Calculations on a Zn atom (bonded to 4 O; 2.70 Å from the defect) at interstitial H (charge +1; as a hydroxyl; nearest metals Zn at 2.4 Å, Zn at 2.5 Å, Zn at 2.7 Å, Ga at 3.1 Å and Ga at 3.1 Å) in amorphous 1:2:1 indium-gallium-zinc oxide with r2SCAN meta-GGA (remark: not checked against measurements; a learned potential made the glass; without the cell's charged background, about 0.2 eV higher per unit of positive charge; with the core hole its sign may differ) yield an initial-state Zn 1s core-level binding energy shift relative to the Zn average in the defect-free film of 0.04 eV and a defect-induced initial-state shift in the Zn 1s binding energy of the same atom of 0.11 eV.
Calculations on a Zn atom (bonded to 4 O; 3.91 Å from the defect) at an O vacancy (charge 0; the missing O was bonded to 1 In, 1 Ga and 1 Zn; nearest metals Zn at 1.5 Å, Ga at 1.6 Å, In at 2.5 Å, Ga at 3.1 Å and Ga at 3.1 Å) in amorphous 1:3:2 indium-gallium-zinc oxide with r2SCAN meta-GGA (remark: not checked against measurements; a learned potential made the glass; with the core hole its sign may differ) yield an initial-state Zn 1s core-level binding energy shift relative to the Zn average in the defect-free film of 0.15 eV and a defect-induced initial-state shift in the Zn 1s binding energy of the same atom of -0.07 eV.
With r2SCAN meta-GGA, we obtain for a Zn atom (bonded to 5 O; 3.44 Å from the defect) at interstitial H (charge +1; as a hydroxyl; nearest metals Ga at 2.3 Å, Ga at 2.4 Å, Zn at 2.6 Å, Zn at 2.6 Å and Ga at 2.9 Å) in InGaZnO4 in the amorphous phase (remark: not checked against measurements; a learned potential made the glass; without the cell's charged background, about 0.2 eV higher per unit of positive charge; with the core hole its sign may differ) an initial-state Zn 1s core-level binding energy shift relative to the Zn average in the defect-free film of -0.34 eV and a defect-induced initial-state shift in the Zn 1s binding energy of the same atom of 0.11 eV.
Calculations on a Zn atom (bonded to 4 O; 3.87 Å from the defect) at an O vacancy holding two H (charge +2; as one H on metal and a hydroxyl; the missing O was bonded to 1 Ga and 3 Zn; nearest metals Ga at 1.7 Å, Zn at 2.0 Å, Zn at 2.1 Å, Zn at 2.4 Å and Ga at 3.3 Å) in amorphous 1:3:6 indium-gallium-zinc oxide with r2SCAN meta-GGA (remark: not checked against measurements; a learned potential made the glass; includes a lasting rearrangement of the glass; without the cell's charged background, about 0.2 eV higher per unit of positive charge; with the core hole its sign may differ) yield an initial-state Zn 1s core-level binding energy shift relative to the Zn average in the defect-free film of 0.37 eV and a defect-induced initial-state shift in the Zn 1s binding energy of the same atom of 0.08 eV.
Calculations on a Zn atom (with a share of the trapped electrons; neighbours O at 1.89, 1.98 and 2.06 Å; nearest metal Zn at 2.46 Å; 2.44 Å from the defect) at interstitial H (charge -1; as a hydroxyl; nearest metals Zn at 2.4 Å, Zn at 2.5 Å, Zn at 2.5 Å, Zn at 2.5 Å and Zn at 2.6 Å) in amorphous In-Zn oxide (In:Zn = 1:5) with r2SCAN meta-GGA (remark: not checked against measurements; a learned potential made the glass; it may ionize in a larger cell; metals trap two of the electrons, and in HSE06 such forms are almost never as stable as charge +1; without the cell's charged background, about 0.2 eV higher per unit of positive charge; with the core hole its sign may differ) yield an initial-state Zn 1s core-level binding energy shift relative to the Zn average in the defect-free film of 0.71 eV and a defect-induced initial-state shift in the Zn 1s binding energy of the same atom of 0.91 eV.
Calculations on a Zn atom (bonded to 3 O; to 4 O without the defect; 2.36 Å from the defect) at an O vacancy holding one H (charge +1; as H on metal; the missing O was bonded to 4 Zn; nearest metals Zn at 1.9 Å, Zn at 2.1 Å, Zn at 2.4 Å, Zn at 2.8 Å and Zn at 2.9 Å) in amorphous 1:1:4 indium-gallium-zinc oxide with r2SCAN meta-GGA (remark: not checked against measurements; a learned potential made the glass; without the cell's charged background, about 0.2 eV higher per unit of positive charge; with the core hole its sign may differ) yield an initial-state Zn 1s core-level binding energy shift relative to the Zn average in the defect-free film of 0.69 eV and a defect-induced initial-state shift in the Zn 1s binding energy of the same atom of 0.66 eV.
Calculations on a Zn atom (bonded to 3 O; to 4 O without the defect; 2.91 Å from the defect) at an O vacancy holding two H (charge +2; as one H on metal and a hydroxyl; the missing O was bonded to 2 In and 2 Zn; nearest metals Zn at 1.8 Å, In at 2.1 Å, In at 2.4 Å, Zn at 3.0 Å and Ga at 3.4 Å) in amorphous 1:1:2 indium-gallium-zinc oxide with r2SCAN meta-GGA (remark: not checked against measurements; a learned potential made the glass; without the cell's charged background, about 0.2 eV higher per unit of positive charge; with the core hole its sign may differ) yield an initial-state Zn 1s core-level binding energy shift relative to the Zn average in the defect-free film of 0.21 eV and a defect-induced initial-state shift in the Zn 1s binding energy of the same atom of 0.81 eV.
With r2SCAN meta-GGA, we obtain for a Zn atom (bonded to 5 O; 3.81 Å from the defect) at interstitial H (charge -1; as H on metal; nearest metals Ga at 1.6 Å, Zn at 2.0 Å, Zn at 2.8 Å, Zn at 2.9 Å and Zn at 3.1 Å) in amorphous Ga-Zn-O with Ga:Zn = 1:5 (remark: not checked against measurements; a learned potential made the glass; usually not the lowest form at this charge; includes a lasting rearrangement of the glass; without the cell's charged background, about 0.2 eV higher per unit of positive charge; with the core hole its sign may differ) an initial-state Zn 1s core-level binding energy shift relative to the Zn average in the defect-free film of -0.20 eV and a defect-induced initial-state shift in the Zn 1s binding energy of the same atom of 0.06 eV.
Calculations on a Zn atom (bonded to 3 O; to 4 O without the defect; 1.70 Å from the defect) at an O vacancy (charge 0; the missing O was bonded to 1 In and 3 Zn; nearest metals In at 1.5 Å, Zn at 1.7 Å, Zn at 2.4 Å, Zn at 2.4 Å and In at 3.4 Å) in amorphous In-Zn oxide (In:Zn = 1:1) with r2SCAN meta-GGA (remark: not checked against measurements; a learned potential made the glass; with the core hole its sign may differ) yield an initial-state Zn 1s core-level binding energy shift relative to the Zn average in the defect-free film of 0.72 eV and a defect-induced initial-state shift in the Zn 1s binding energy of the same atom of 0.74 eV.
Calculations on a Zn atom (bonded to 4 O; to 5 O without the defect; 3.82 Å from the defect) at an O vacancy holding one H (charge -1; as H on metal; the missing O was bonded to 3 Ga; nearest metals Ga at 1.8 Å, Ga at 2.2 Å, Ga at 2.4 Å, Ga at 2.8 Å and Zn at 3.2 Å) in amorphous 1:4:1 indium-gallium-zinc oxide with r2SCAN meta-GGA (remark: not checked against measurements; a learned potential made the glass; it may ionize in a larger cell; metals trap two of the electrons, and in HSE06 such forms are almost never as stable as charge +1; without the cell's charged background, about 0.2 eV higher per unit of positive charge; with the core hole its sign may differ) yield an initial-state Zn 1s core-level binding energy shift relative to the Zn average in the defect-free film of -0.34 eV and a defect-induced initial-state shift in the Zn 1s binding energy of the same atom of 0.05 eV.
With r2SCAN meta-GGA, we obtain for a Zn atom (bonded to 4 O; 3.24 Å from the defect) at interstitial H (charge -1; as H on metal; nearest metals Ga at 1.7 Å, Zn at 2.0 Å, Zn at 2.4 Å, Zn at 2.8 Å and Zn at 3.2 Å) in amorphous 2:1:3 indium-gallium-zinc oxide (remark: not checked against measurements; a learned potential made the glass; usually not the lowest form at this charge; without the cell's charged background, about 0.2 eV higher per unit of positive charge; with the core hole its sign may differ) an initial-state Zn 1s core-level binding energy shift relative to the Zn average in the defect-free film of 0.14 eV and a defect-induced initial-state shift in the Zn 1s binding energy of the same atom of -0.05 eV.
With r2SCAN meta-GGA, we obtain for a Zn atom (neighbours O at 2.02, 2.15, 2.18, 2.19 and 2.29 Å; H at 1.76 Å; nearest metal Ga at 3.05 Å; 1.76 Å from the defect) at interstitial H (charge -1; as H on metal; nearest metals Zn at 1.8 Å, In at 1.8 Å, Ga at 2.5 Å, Ga at 3.1 Å and In at 3.2 Å) in amorphous 2:2:1 indium-gallium-zinc oxide (remark: not checked against measurements; a learned potential made the glass; usually not the lowest form at this charge; without the cell's charged background, about 0.2 eV higher per unit of positive charge; with the core hole its sign may differ) an initial-state Zn 1s core-level binding energy shift relative to the Zn average in the defect-free film of -0.04 eV and a defect-induced initial-state shift in the Zn 1s binding energy of the same atom of -0.16 eV.
Calculations on a Zn atom (bonded to 4 O; 3.66 Å from the defect) at interstitial H (charge +1; as a hydroxyl; nearest metals In at 2.5 Å, In at 2.7 Å, In at 2.8 Å, Zn at 2.8 Å and In at 2.9 Å) in amorphous 2:1:2 indium-gallium-zinc oxide with r2SCAN meta-GGA (remark: not checked against measurements; a learned potential made the glass; includes a lasting rearrangement of the glass; without the cell's charged background, about 0.2 eV higher per unit of positive charge; with the core hole its sign may differ) yield an initial-state Zn 1s core-level binding energy shift relative to the Zn average in the defect-free film of 0.17 eV and a defect-induced initial-state shift in the Zn 1s binding energy of the same atom of 0.12 eV.
Calculations on a Zn atom (bonded to 4 O; 2.24 Å from the defect) at interstitial H (charge +1; as a hydroxyl; nearest metals Zn at 2.2 Å, Ga at 2.5 Å, Ga at 2.8 Å, Zn at 2.8 Å and In at 3.0 Å) in amorphous In-Ga-Zn oxide (In:Ga:Zn = 3:1:2) with r2SCAN meta-GGA (remark: not checked against measurements; a learned potential made the glass; without the cell's charged background, about 0.2 eV higher per unit of positive charge; with the core hole its sign may differ) yield an initial-state Zn 1s core-level binding energy shift relative to the Zn average in the defect-free film of 0.23 eV and a defect-induced initial-state shift in the Zn 1s binding energy of the same atom of 0.08 eV.
Calculations on a Zn atom (bonded to 4 O; 3.78 Å from the defect) at interstitial H (charge -1; as H on metal; nearest metals Zn at 1.7 Å, Zn at 1.8 Å, Ga at 2.5 Å, Zn at 3.1 Å and Ga at 3.3 Å) in amorphous Ga-Zn-O with Ga:Zn = 1:1 with r2SCAN meta-GGA (remark: not checked against measurements; a learned potential made the glass; usually not the lowest form at this charge; without the cell's charged background, about 0.2 eV higher per unit of positive charge; with the core hole its sign may differ) yield an initial-state Zn 1s core-level binding energy shift relative to the Zn average in the defect-free film of 0.16 eV and a defect-induced initial-state shift in the Zn 1s binding energy of the same atom of -0.01 eV.
With r2SCAN meta-GGA, we obtain for a Zn atom (neighbours O at 1.98, 2.01, 2.03 and 2.05 Å; nearest metal Zn at 3.14 Å; 2.38 Å from the defect) at interstitial H (charge +1; as a hydroxyl; nearest metals Zn at 2.3 Å, Zn at 2.4 Å, Zn at 2.4 Å, In at 2.5 Å and Ga at 3.0 Å) in amorphous In-Ga-Zn oxide (In:Ga:Zn = 4:2:3) (remark: not checked against measurements; a learned potential made the glass; without the cell's charged background, about 0.2 eV higher per unit of positive charge; with the core hole its sign may differ) an initial-state Zn 1s core-level binding energy shift relative to the Zn average in the defect-free film of 0.67 eV and a defect-induced initial-state shift in the Zn 1s binding energy of the same atom of 0.38 eV.
Calculations on a Zn atom (bonded to 5 O; to 4 O without the defect; 2.45 Å from the defect) at interstitial H (charge -1; as a hydroxyl; nearest metals Zn at 2.3 Å, Zn at 2.4 Å, In at 2.7 Å, Zn at 2.7 Å and Zn at 2.8 Å) in amorphous In-Zn-O with In:Zn = 1:3 with r2SCAN meta-GGA (remark: not checked against measurements; a learned potential made the glass; it may ionize in a larger cell; metals trap two of the electrons, and in HSE06 such forms are almost never as stable as charge +1; without the cell's charged background, about 0.2 eV higher per unit of positive charge; with the core hole its sign may differ) yield an initial-state Zn 1s core-level binding energy shift relative to the Zn average in the defect-free film of -0.42 eV and a defect-induced initial-state shift in the Zn 1s binding energy of the same atom of -0.47 eV.
With r2SCAN meta-GGA, we obtain for a Zn atom (bonded to 4 O; 3.71 Å from the defect) at an O vacancy holding one H (charge +1; as H on metal; the missing O was bonded to 3 In and 1 Zn; nearest metals Zn at 1.8 Å, In at 2.2 Å, In at 2.3 Å, In at 2.5 Å and In at 3.6 Å) in amorphous 5:1:3 indium-gallium-zinc oxide (remark: not checked against measurements; a learned potential made the glass; without the cell's charged background, about 0.2 eV higher per unit of positive charge; with the core hole its sign may differ) an initial-state Zn 1s core-level binding energy shift relative to the Zn average in the defect-free film of 0.33 eV and a defect-induced initial-state shift in the Zn 1s binding energy of the same atom of 0.23 eV.
Calculations on a Zn atom (bonded to 4 O; 3.84 Å from the defect) at an O vacancy (charge 0; the missing O was bonded to 2 In and 2 Zn; nearest metals In at 1.3 Å, In at 1.8 Å, Zn at 2.3 Å, Zn at 2.7 Å and Ga at 3.5 Å) in amorphous 2:1:1 indium-gallium-zinc oxide with r2SCAN meta-GGA (remark: not checked against measurements; a learned potential made the glass; includes a lasting rearrangement of the glass; with the core hole its sign may differ) yield an initial-state Zn 1s core-level binding energy shift relative to the Zn average in the defect-free film of 0.16 eV and a defect-induced initial-state shift in the Zn 1s binding energy of the same atom of 0.15 eV.
With r2SCAN meta-GGA, we obtain for a Zn atom (neighbours O at 1.97, 1.98 and 2.00 Å; H at 1.66 Å; nearest metal Zn at 2.99 Å; 1.66 Å from the defect) at interstitial H (charge -1; as H on metal; nearest metals Zn at 1.7 Å, Zn at 1.7 Å, Ga at 2.8 Å, Zn at 3.0 Å and In at 3.1 Å) in amorphous 5:1:6 indium-gallium-zinc oxide (remark: not checked against measurements; a learned potential made the glass; usually not the lowest form at this charge; without the cell's charged background, about 0.2 eV higher per unit of positive charge; with the core hole its sign may differ) an initial-state Zn 1s core-level binding energy shift relative to the Zn average in the defect-free film of 0.41 eV and a defect-induced initial-state shift in the Zn 1s binding energy of the same atom of 0.12 eV.